Computed values

compound, symmetry, theory, remark, result
CoGa4Al, I4/mcm, r2SCAN meta-GGA, -, intraband plasma frequency Ωp 2.9 eV; Fermi-surface rms of the electron group velocity 0.37 ×10⁶ m/s; sum of the spin-up and spin-down DOS at the Fermi energy 0.37 per eV per atom; total e–ph coupling constant 0.67; transport electron-phonon coupling constant 0.67; phonon energy at 50% of the integrated transport EPC strength λtr 14 meV
Ga5P3Se3, No. 25, r2SCAN meta-GGA, signs depend on the cell's orientation, EO coefficient r51 2.48 pm/V; EO coefficient r13 2.46 pm/V; EO coefficient r42 -2.02 pm/V; EO coefficient r23 -1.97 pm/V; EO coefficient r33 0.80 pm/V